GGA-PBEsol predicts that Ta2Ru [I4/mmm] has a ΔH_f of -0.28 eV/atom. HSE gives InSbTe3 [P21/m, No. 11] a calculated VBM–CBM gap of 0.00 eV.